Simulation summary

Task: estimate the MACE-MPA-0 (machine-learned potential) result for the (100) surface of SrPdAl3 in I4mm (6.5 Å film).
Answer: surface energy 0.95 J/m²

Q: What does PET-OMat-S (machine-learned potential) give for a (001) slab of monoclinic V2NiSi2 in C2/m, #12 (thickness t = 15.2 Å)?
A: The surface energy is 2.20 J/m².

Q: What does PET-OMat-S (machine-learned potential) give for a (110) slab of cubic SrLaCoH6 in F-43m, #216 (thickness t = 7.7 Å)?
A: The surface energy is 0.59 J/m².

Q: What does r2SCAN give for a (100) slab of tetragonal CaPt2Ga2 in P4/nmm, #129 (thickness t = 4.1 Å)?
A: The surface energy is 1.07 J/m².

Task: estimate the WC result for the (101) surface of AuCuIn4 in P4/mmm (11.1 Å film) (remark: doubtful: it includes the strain energy of another functional's geometry).
Answer: surface energy 0.80 J/m²

Q: What does vdW-DF2 give for a (100) slab of tetragonal V7Ge in I4/mmm, #139 (thickness t = 10.5 Å) (remark: doubtful: it includes the strain energy of another functional's geometry)?
A: The surface energy is 1.85 J/m².

Q: What does r²SCAN+SOC give for the (110) surface of VRh3Ga2 in P4/mmm (8.0 Å film) (remark: doubtful: it includes the strain energy of another functional's geometry)?
A: The surface energy is 1.83 J/m².

Task: estimate the MACE-MPA-0 (machine-learned potential) result for a (110) slab of tetragonal VNiGa2 in P4/mmm, #123 (thickness t = 7.7 Å).
Answer: surface energy 1.27 J/m²

Q: What does r2SCAN give for a (110) slab of zinc-blende CdSe in F-43m, #216 (thickness t = 8.6 Å)?
A: The surface energy is 0.35 J/m².

Q: What does LDA+SOC give for a (110) slab of rock-salt PbPo (thickness t = 11.6 Å) (remark: doubtful: it includes the strain energy of another functional's geometry)?
A: The surface energy is 0.39 J/m².

Q: What does HSE12+SOC give for a (101) slab of tetragonal Rh2NiGa3 in P4/mmm, #123 (thickness t = 11.3 Å) (remark: doubtful: it includes the strain energy of another functional's geometry)?
A: The surface energy is 1.96 J/m².

Q: What does PET-OMAD-S (machine-learned potential) give for a (110) slab of tetragonal CaY2Cu in P4/mmm, #123 (thickness t = 9.9 Å)?
A: The surface energy is 0.75 J/m².